## stack of two identically oriented InSe monolayers with a lateral offset midway between those of AbbA BccB and AbbA CaaC, under a vertical pressure of 8 GPa, sites lettered from the bottom, anions in capitals
r2SCAN+rVV10 results
remark: not checked against measurements
energy (enthalpy) relative to AbbA BccB stacking: 108.93 meV per unit cell
interlayer spacing between the facing atomic planes: 2.569 Å